Calculated properties

We ran PBEsol+SOC on the AmP(110) surface [Fm-3m, #225] (6.0 Å thick layer) and found that its electronic density of states near the Fermi level (within about 0.2 eV) is 1.816 states/eV per atom, its largest atomic spin magnetic moment is 5.995 Bohr magnetons and its largest absolute orbital contribution to an atom's magnetic moment is 1.138 Bohr magnetons.

When a 2D slab of ordered Sr0.5Ca0.5I2 [P2/m, #10] (1-layer) is calculated with rVV10 (remark: doubtful), the average electron effective mass is 0.59 m₀.

When the Al5Cu(110) surface [Pmmm, #47] (9.0 Å thick layer) is calculated with LDA (remark: doubtful), the electronic density of states near the Fermi level (within about 0.2 eV) is 0.449 states/eV per atom.

When the MnP-type PdSi(110) surface [Pnma, #62] (7.3 Å thick layer) is calculated with rev-vdW-DF2 (remark: doubtful: it includes the strain energy of another functional's geometry), the surface energy σ is 1.70 J/m2.

When a neutral Ti vacancy (site 1 of 3) in Al2TaTi5C4 [P-3m1, #164] (vs. pure elements, 48 atoms/cell) is calculated with r2SCAN, the defect formation enthalpy ΔHf is 5.11 eV.

When the Ni2TiSi2(100) surface [P4/nmm, #129] (7.1 Å thick layer) is calculated with r2SCAN, the mean nearest-neighbor separation is 2.307 Å, the film thickness (nucleus to nucleus) is 5.642 Å and the minimum atomic pair distance r_min is 2.205 Å.

We ran SCAN on a 2D slab of TaS2H [R3m, #160] (1-layer) and found that its conduction band minimum below the vacuum level is 4.06 eV.

When the CuCoTi6(100) surface [I4/mmm, #139] (8.4 Å thick layer) is calculated with N12, the electron work function is 3.59 eV.

We ran HSE06 on a 2D slab of CrInS3 [Cmc21, #36] (1-layer) and found that its conduction band minimum below the vacuum level is 4.68 eV.

We ran HSE06 on the ordered Hf0.75Ti0.25P(11-20) surface [P3m1, #156] (5.4 Å thick layer) and found that its computed band gap is 0.00 eV.

When a neutral Ba vacancy in Ga2Pd3Ba [P6/mmm, #191] (36-atom supercell) is calculated with HSE06, the electronic density of states near the Fermi level (within about 0.4 eV) is 0.245 states/eV per atom.

When InNaGe [F-43m, #216] is calculated with HISS, the electronic density of states near the Fermi level (within about 0.4 eV) is 0.038 states/eV per atom.

When the Ti2AlKO6(100) surface [C2/c, #15] (8.4 Å thick layer) is calculated with r2SCAN, the E_vac − E_VBM is 4.97 eV.

When NiLaSb [P63/mmc, #194] is calculated with PBEsol, the atomic volume is 22.9 A^3/atom.

We ran r2SCAN on In4HgP4S [R3m, #160] and found that its unit-cell edge length a is 4.176 Å and its unit-cell edge length c is 51.27 Å.

When Pt2Ni6La4SiGe7 [I-42m, #121] is calculated with SevenNet-0 (machine-learned potential), the bulk modulus B is 117 GPa.

When the AuKS3(001) surface [C2/c, #15] (3.4 Å thick layer) is calculated with HSE06+BSE, the binding energy Eb of the lowest-energy direct exciton is 2.319 eV and the energy of the first bright exciton is 1.619 eV.

When the ordered In0.5Ga0.5Sb(010) surface [Pmc21, #26] (7.7 Å thick layer) is calculated with MS0 (remark: doubtful: it includes the strain energy of another functional's geometry), the surface energy σ is 0.43 J/m2.

We ran optB88-vdW on Pd and found that its electronic density of states near the Fermi level (within about 0.4 eV) is 1.868 states/eV per atom.

We ran PBEsol on W3Si4 [I4/mmm, #139] and found that its bulk modulus B is 246 GPa.

We ran HSEsol on Co replacing Ni in weberite FeNiNa2F7 (sublattice concentration 1/4) (remark: not the ground state) and found that its computed gap between the highest occupied and lowest unoccupied levels is 2.302 eV, its net magnetic moment of the simulation cell (spin only) is 29 Bohr magnetons and its largest atomic spin magnetic moment is 4.262 Bohr magnetons.

When the (110) surface of MgScCuZn [F-43m] (9.0 Å film) is calculated with LDA (remark: doubtful), the electronic density of states near the Fermi level (within about 0.2 eV) is 0.567 states/eV per atom.

We ran PBEsol on a neutral Al vacancy in AlPtSr2 [R3m, #160] (28-atom supercell) and found that its electronic density of states near the Fermi level (within about 0.4 eV) is 0.770 states/eV per atom.

When the BiF2Cl(001) surface [Cmcm, #63] (7.2 Å thick layer) is calculated with r2SCAN, the surface energy σ is 0.34 J/m2.